Q: What does GGA-PBE give for ordered Sn0.5Ge1.5SiN4 (space group Pm) (-1.5% [100] uniaxial strain) (remark: doubtful: the result may have an error that comes from the set-up or the analysis)?
A: The distance from N to its farthest first-shell neighbor is 2.010 Å.

Q: What does SevenNet-l3i5 (machine-learned potential) give for ordered Ta0.75Nb0.25C (space group Pm-3m) ((001)-plane biaxial strain: +0.8%)?
A: The lowest ω_opt(Γ) (< 0 if imaginary) is 90.60 cm^-1.

Q: What does SevenNet-0 (machine-learned potential) give for Hf2Ti2MoN5 (space group R3m)?
A: The lowest ω_opt(Γ) (< 0 if imaginary) is 58.61 cm^-1.

Q: What does GGA-PBEsol give for SrCaMn2O6 (space group Fm-3m) (remark: not the ground state)?
A: The volume is 10.6 A^3/atom.

Task: estimate the r2SCAN meta-GGA result for ordered Sc0.5Ga0.5N (space group R-3m) (constrained to the ScInN2 lattice).
Answer: lowest ω_opt(Γ) (< 0 if imaginary) -48.27 cm^-1, direction-averaged optical dielectric constant 9.006 and zero-frequency electronic refractive index (directional average) 3.001

Task: estimate the GGA-PBEsol result for Sn2Si2CGe3 (space group Amm2).
Answer: volume 21.3 A^3/atom

Q: What does GGA-PBEsol give for SnAl2SiO6 (space group R3)?
A: The ΔEf is -2.43 eV per atom.

Q: What does WC give for layered perovskite cesium antimony bromide (+2% [1-100] uniaxial strain)?
A: The strain energy Es is 0.678 meV per atom and the uniaxial stress (tension positive) is 0.290 GPa.